Simulation summary

B1 Pt1 V1 (space group Cmcm, No. 63) by r2SCAN+SOC -> theoretical band gap 0.0 eV
Ba1 Ge2 Y1 Zn2 (space group P-3m1, No. 164) by r2SCAN+SOC -> theoretical band gap 0.0 eV
(11-20) Au2 Ge1 Sb1 surface (space group R-3m, No. 166), 7.9 Å thick layer by PBEsol -> theoretical band gap 0.0 eV
CrIrNi, (010) film, about 8 Å thick (on the ordered crystal's own axes) by HISS -> theoretical band gap 0.0 eV
AgInSe2 (space group P21) by HSE12s -> theoretical band gap 0.7 eV; vs expt.: AgInSe2 (I-42d): band gap = 1.23 eV (approximate)
(110) Ir1 Rh1 Sn1 Zn1 surface (space group F-43m, No. 216), 4.4 Å thick layer by r2SCAN -> theoretical band gap 0.0 eV
(100) Co1 Rh1 Ta1 Zn1 surface (space group I-4m2, No. 119), 8.0 Å thick layer by HSE06 -> theoretical band gap 0.0 eV
O3 Pb2 (space group Pnma, No. 62) by WC -> theoretical band gap 0.5 eV
(100) Al3 Cu1 Ru2 surface (space group Pmma, No. 51), 10.4 Å thick layer by HSE12s -> theoretical band gap 0.0 eV
Cl2 O4 Sr1 (space group Ccce, No. 68), two-dimensional (2D) nanosheet, 1L by PBEsol+D3 -> theoretical band gap 2.5 eV
ScRu2Bi, (110) film, about 9 Å thick, with Os for the outermost Ru by HSE06 -> theoretical band gap 0.0 eV
Cd2 Mg1 Te3 (space group Cc, No. 9) by r2SCAN -> theoretical band gap 1.8 eV
(10-10) Al4 Mg1 Y1 surface (space group P-3m1, No. 164), 4.8 Å thick layer by HSE06 -> theoretical band gap 0.0 eV
(100) C6 Ti1 Zr5 surface (space group C2/m, No. 12), 20.8 Å thick layer by vdW-DF-C09 -> theoretical band gap 0.0 eV
Ge1 La4 Ru4 Si2 Sn1 (space group I4mm, No. 107) by HSE06 -> theoretical band gap 0.0 eV
(100) In1 Pt2 Y1 surface (space group P2₁/m, No. 11), 10.5 Å thick layer by HSE06 -> theoretical band gap 0.0 eV